compound, symmetry, method, avg. distance from Ni to its 2 NNs [angstrom], avg. distance from Ru to its 2 NNs [angstrom]
Y₄NiRu₃Ga, Cm, r²SCAN, 2.423, 2.517